DFT results

Formula; Case; Method; Remark; ΔE_ads relative to the clean surface (positive = weaker adsorption) [eV]
RuCl2(CO)3 adsorbed on Ru(0001) already carrying 13.2 Al adatoms per square nanometre; periodic surface cell of 1.59 square nanometres; optB88-vdW//rev-vdW-DF2; "the same calculation in rev-vdW-DF2 missed its lab check on clean surfaces; an adsorbed state may be short-lived; it may split as it lands; the search may have missed a lower arrangement of the layer; the clean surface's cell may differ in width"; 0.84